{"compound": "Bi2Te2S", "space_group": "P-1", "system": "neutral antisite Te on the Bi sublattice (TeBi) (6-fold site), 30-atom cell, from the pure elements", "method": "HSE", "remark": "doubtful: it includes the strain energy of another functional's geometry", "formation energy [eV]": 1.04}
{"compound": "NiSeS", "space_group": "R-3m", "system": "two-dimensional (2D) nanosheet, 2 layers", "method": "rVV10", "cleavage energy [J/m2]": 0.67}
{"compound": "InAl2P3 (indium aluminum phosphide)", "space_group": "Cc", "system": "(010) slab, 5.9 Å film", "method": "HSE", "calculated smallest direct gap [eV]": 1.342}
{"compound": "intermetallic Ag7Al3", "space_group": "Pmm2", "system": "(110) slab, 9.4 Å film", "method": "HSE", "calculated band gap [eV]": 0.00}
{"compound": "intermetallic Au4Cu3In", "space_group": "C2/m", "system": "neutral antisite Cu on the In sublattice (CuIn), 32-atom cell, from the pure elements", "method": "HSE", "remark": "doubtful: it includes the strain energy of another functional's geometry", "formation energy [eV]": 0.43}
{"compound": "Zr3TiS8 (zirconium titanium sulfide)", "space_group": "R-3m", "system": "two-dimensional (2D) nanosheet, 2 layers", "method": "r2SCAN+rVV10", "ionization potential [eV]": 6.62}
{"compound": "Ba2GeO4", "space_group": "I4/mmm", "system": "(001) slab, 19.4 Å film", "method": "HSEsol", "electron affinity [eV]": 0.58}
{"compound": "Ni2SiO4", "space_group": "Fd-3m", "system": "Mn substituting for Ni, 1 in 8", "method": "r²SCAN", "substitution energy [eV]": -1.36}
{"compound": "AlGa3BAs5", "space_group": "Cm", "system": "(010) slab, 3.9 Å film", "method": "r²SCAN", "surface energy [J/m2]": 0.56}
{"compound": "bixbyite In2O3", "system": "Sr substituting for In (SrIn) (site 2 of 2), 1 in 16", "method": "HSE", "net spin moment of the cell [μB]": 1}
{"compound": "intermetallic Ta2V", "space_group": "P4/mmm", "method": "MACE-MPA-0 (machine-learned potential)", "volume [Å³/atom]": 16.6}
{"compound": "TiSiO4", "space_group": "P-421m", "system": "(100) surface, 8.7 Å film", "method": "PBEsol+DMFT", "largest lasting moment of a d shell in the paramagnet [μB]": 0.026, "largest instantaneous moment of a d shell [μB]": 1.183}
{"compound": "BaAu3Si (barium gold silicide)", "space_group": "R3m", "method": "GGA-PBEsol", "volume [Å³/atom]": 22.6}
{"compound": "Dion–Jacobson layered perovskite Nb2BiCsO7", "system": "P substituting for O (PO) (site 4 of 4), 1 in 28", "method": "r²SCAN", "calculated widest gap near the Fermi level [eV]": 0.827, "calculated gap between filled and empty levels [eV]": 0.827}
{"compound": "intermetallic CoNi2Cu2Al5", "space_group": "P4mm", "system": "Zn substituting for Cu (ZnCu) (next to 8 Al, 5 Cu and 1 Ni), 1 in 8", "method": "r²SCAN", "substitution energy [eV]": 0.95}
{"compound": "Zn6S2Se3Te", "space_group": "P-4m2", "system": "neutral Zn vacancy (site 2 of 3), 24-atom cell, from the pure elements", "method": "r2SCAN+D3(BJ)-ATM", "remark": "doubtful: the cell, or its vacuum, may be too small for this result", "formation energy [eV]": 2.42}